With MACE-MPA-0 (machine-learned potential), we obtain for Br2 H1 Tl1 (I4/mcm, No. 140) a bulk modulus of 15 GPa.